{"compound": "Na₂CoFeO₄", "space_group": "P3̄m1", "method": "GGA-PBEsol", "computed bandgap energy [eV]": 0.00}